Crystal & Symmetry & System & Method & Remark & Result \\
\hline
cubic Li₂S & - & - & PBE+D4 & - & m_h* (harmonic average over directions) 0.716 mₑ; arithmetic mean of the Voigt and Reuss shear moduli 35.24 GPa; isotropic Young's modulus in the Voigt–Reuss–Hill (VRH) scheme 83.32 GPa; single-crystal elastic constant C11 89.10 GPa; single-crystal elastic constant C12 20.98 GPa \\
tetragonal Sr₂BiTaO₆ & I4/m & - & PBEsol & - & m_h* (harmonic average over directions) 0.470 mₑ \\
BaAl2B2O7 & R32 & +3% biaxial strain in the (0001) plane & PBEsol & doubtful & m_h* (harmonic average over directions) 3.849 mₑ \\
triclinic Li₂ZnTiH₈ & P1̄ & +3% axial strain along [001] at fixed cross-section & PBE & - & m_h* (harmonic average over directions) 1.219 mₑ \\
tetragonal CuAlSn₂P₄ & I4̄ & - & PBEsol & - & m_h* (harmonic average over directions) 0.149 mₑ \\
orthorhombic Li₂Si₂O₅ & Ccc2 & - & PW91 & doubtful & m_h* (harmonic average over directions) 3.777 mₑ \\
BiNbO4 & Cmmm & - & PBEsol & - & m_h* (harmonic average over directions) 0.355 mₑ; arithmetic mean of the Voigt and Reuss shear moduli 61.13 GPa; isotropic Young's modulus in the Voigt–Reuss–Hill (VRH) scheme 163.1 GPa \\
cubic NaBaCeSbO₆ & F4̄3m & -1% [111] uniaxial strain & PBEsol & doubtful & m_h* (harmonic average over directions) 1.889 mₑ \\
trigonal ordered In₀.₅Ga₀.₅N & P3m1 & - & LDA & - & m_h* (harmonic average over directions) 0.195 mₑ \\
trigonal ordered Sc₀.₅Ga₀.₅N & P3m1 & - & SCAN & - & m_h* (harmonic average over directions) 2.602 mₑ \\
Cd2Sc2InGaO8 & C2/m & -1% biaxial strain in the (010) plane & WC & doubtful & m_h* (harmonic average over directions) 1.486 mₑ \\
cubic KSrHfBiO₆ & F4̄3m & -0.75% biaxial strain parallel to (111) & PBE & doubtful & m_h* (harmonic average over directions) 1.389 mₑ \\
In3P2As & I-4m2 & +0.8% biaxial strain in the (100) plane & r2SCAN & - & m_h* (harmonic average over directions) 0.111 mₑ; ΔE vs. the undeformed cell 1.352 meV atom⁻¹; direction-averaged in-plane stress σ_ip (positive for tension) 1.008 GPa \\
Ta2O5 & Pmmn & -0.5% uniaxial strain along [001] & PBE & - & m_h* (harmonic average over directions) 2.215 mₑ; ΔE vs. the undeformed cell 0.413 meV atom⁻¹; applied uniaxial stress (σ > 0 for tension) -1.741 GPa \\
orthorhombic Si₂N₂O & Cmc2₁ & +2% [100] uniaxial strain & LDA & - & m_h* (harmonic average over directions) 1.897 mₑ \\
wurtz-stannite MgCu₂SiSe₄ & - & - & LDA & - & m_h* (harmonic average over directions) 0.330 mₑ \\
ZrSSe & - & two-dimensional (2D) nanosheet & PBEsol & - & m_h* (harmonic average over directions) 0.192 mₑ \\
BiSbTe₃ & - & two-dimensional (2D) nanosheet & TPSS & - & m_h* (harmonic average over directions) 0.506 mₑ \\
orthorhombic WO₃ & Cmcm & +2.4% [001] uniaxial strain & PBE & doubtful & m_h* (harmonic average over directions) 1.718 mₑ \\
SnGeN2 & Ima2 & - & PBE & - & m_h* (harmonic average over directions) 0.635 mₑ \\
trigonal Be₃CS & P3m1 & - & PBE+D3(BJ) & doubtful & m_h* (harmonic average over directions) 0.709 mₑ \\
tetragonal TiSi₅N₈ & I4̄ & - & GLLB-SC & - & m_h* (harmonic average over directions) 1.464 mₑ \\
monoclinic NbVO₅ & Cm & -3.6% biaxial strain parallel to (001) & PBE & doubtful & m_h* (harmonic average over directions) 1.873 mₑ \\
trigonal Hf₃ZrS₄Se₄ & P3m1 & - & PBE & - & m_h* (harmonic average over directions) 0.295 mₑ \\
rhombohedral TiSiO₄ & R3m & - & r2SCAN & - & m_h* (harmonic average over directions) 1.523 mₑ; energy relative to the F4̄3m ordering 10.98 meV atom⁻¹ \\
hexagonal InGaAl₂N₄ & P6̄m2 & at 2 gigapascals & r2SCAN+D3(BJ)-ATM+SOC & - & m_h* (harmonic average over directions) 0.599 mₑ \\
thenardite (Na₂SO₄) & - & - & PBE+D3 & doubtful & m_h* (harmonic average over directions) 4.137 mₑ \\
γ-Li₃AsO₄ & - & - & PBE & doubtful & m_h* (harmonic average over directions) 3.760 mₑ \\
monoclinic ScTaO₄ & Pc & at 6 gigapascals & PBEsol & doubtful & m_h* (harmonic average over directions) 2.386 mₑ \\
tetragonal BaSrZrTiO₆ & P4₂/m & - & PBEsol & doubtful & m_h* (harmonic average over directions) 1.243 mₑ \\
monoclinic YScGaN₃ & Pm & - & r2SCAN & - & m_h* (harmonic average over directions) 0.593 mₑ \\
monoclinic ordered ZnSe₀.₇₅Te₀.₂₅ & Cm & - & PBEsol & - & m_h* (harmonic average over directions) 0.230 mₑ \\